Calculated properties

Ag_1 on clean TaC(100) / r2SCAN+rVV10 / shortest distance to an C atom at the transition state of the lowest-barrier hop: 2.35 Å / adatom height at the transition state of the easiest hop, relative to the clean surface's outermost atom: 2.19 Å / Bader charge at the saddle point of the lowest-barrier hop: -0.15 e / absolute value of the Hirshfeld-projected spin moment on the adatom, easiest-hop TS: 0.00 μB